DFT results

- vacuum-separated Hf0.5Zr0.5O2 (001) slab containing 6 cation planes and constructed from the tetragonal structure (space group P42/nmc), indexed with a = 3.6 Å, b = 3.6 Å, c = 5.2 Å, alternating Hf/Zr layers, coverage of 1 HCl per 26 Å² surface cell on each side: r2SCAN+rVV10 (remark: not checked against measurements; the film left that phase as it relaxed, and what it became depends on the search) mean cation q_Bader (cation layer 1 from the surface, two-face average) 2.61 e, mean cation q_Bader (cation layer 2 from the surface, two-face average) 2.66 e, mean cation q_Bader (cation layer 3 from the surface, two-face average) 2.66 e
- isolated slab with 2 metal-atom layers built from bulk non-polar Pbcn HfO2 in the (100) orientation, orientation given in the axes of a 4.9 × 5.7 × 5.2 Å cell, both faces clean: r2SCAN+rVV10 (remark: not checked against measurements; the film left that phase as it relaxed, and what it became depends on the search) mean cation q_Bader (cation layer 1 from the surface, two-face average) 2.60 e
- unsupported (100) nanosheet comprising 6 cationic layers of m-ZrO2 (P21/c), NH3 uptake: 1 per 28 Å² per face: r2SCAN+rVV10 (remark: not checked against measurements) mean cation q_Bader (cation layer 1 from the surface, two-face average) 2.59 e, mean cation q_Bader (cation layer 2 from the surface, two-face average) 2.66 e, mean cation q_Bader (cation layer 3 from the surface, two-face average) 2.67 e
- a free-standing (010) film of 7 cation layers cut from brookite (Pbca) TiO2, indexed on a 9.2 × 5.4 × 5.1 Å cell, bare: r2SCAN+rVV10 (remark: not checked against measurements) mean cation q_Bader (cation layer 1 from the surface, two-face average) 2.26 e, mean cation q_Bader (cation layer 2 from the surface, two-face average) 2.33 e, mean cation q_Bader (cation layer 3 from the surface, two-face average) 2.35 e, mean cation q_Bader (cation layer 4 from the surface, two-face average) 2.35 e
- a free-standing (0001) film of 6 cation layers cut from layered hexagonal (P63/mmc) GaN, indexed on a 3.3 × 3.3 × 4.7 Å cell, bare: r2SCAN+rVV10 (remark: not checked against measurements) mean cation q_Bader (cation layer 1 from the surface, two-face average) 1.62 e, mean cation q_Bader (cation layer 2 from the surface, two-face average) 1.67 e, mean cation q_Bader (cation layer 3 from the surface, two-face average) 1.67 e
- freestanding MgO thin film with (100) surfaces and 5 cation layers derived from the Fm-3m rocksalt structure, clean surface: r2SCAN+rVV10 (remark: not checked against measurements) mean cation q_Bader (cation layer 1 from the surface, two-face average) 1.68 e, mean cation q_Bader (cation layer 2 from the surface, two-face average) 1.67 e, mean cation q_Bader (cation layer 3 from the surface, two-face average) 1.67 e